DFT results

A sheet of In2SeS (R3m) (2 layers) was studied in DFT-LDA, where its theoretical band gap equals 1.0 eV.

Sulfur-site chlorine (ClS) (site 3 of 3) in ordered WS₁.₅Se₀.₅ (No. 187) (1 in every 18 substituted) was studied in PBE+D3(BJ), where its substitution energy equals 1.6 eV.

Within PET-MAD-S 1.6 (machine-learned potential), the monoclinic copper germanium sulphide (0 1 0) surface (No. 9) (11.1 Å thick film) is found to have a surface energy of 0.5 J/m2.

The (110) surface of CsCl-type CsI (Pm-3m) (9.9 Å film) was studied in GGA-PBE, where its theoretical smallest direct gap equals 3.261 eV. Measurements on bulk CsI (Pm-3m) find a band gap of 6.2 eV.

Within HSE, a 2D form of SnPtS₄ (No. 12) (3-layer) is found to have an ionization energy of 6.6 eV.

Within PET-MAD-S 1.6 (machine-learned potential), a neutral O interstitial in monoclinic HfO2 (P21/c) (24-atom cell, Hf-rich) is found to have a defect formation energy of 7.5 eV.

the VWMoSi₆ (1 0 0) surface (No. 42) (6.8 Å thick film) was studied in r2SCAN+SOC, where its work function equals 4.2 eV.

Within HSE06@PBE, the zinc tin trioxide (1 0 0) surface (No. 12) (19.0 Å thick film) is found to have an ionization energy of 7.6 eV.

In substituting for Sn in SnGeO4 (I-4m2) (1 in 5) was studied in revTPSS, where its theoretical widest gap near the Fermi level equals 1.404 eV and its theoretical gap between filled and empty levels equals 0.000 eV.

A neutral carbon vacancy (VC) in Si₂CGe (No. 115) (32-atom supercell) was studied in GFN1-xTB (tight binding), where its density of states within about 0.4 eV of the Fermi level equals 0.265 states/eV per atom.

the rock-salt baria (0 0 1) surface (14.0 Å thick film) was studied in GGA-PBEsol, where its ionization energy equals 3.2 eV. Experimentally, BaO (Fm-3m) has an ionisation energy of 5 eV (photoemission threshold).

Tantalum-site antimony (SbTa) in TaMoS₂Se₂ (No. 156) (1 in every 4 substituted) was studied in MS2, where its density of states within about 0.4 eV of the Fermi level equals 0.238 states/eV per atom.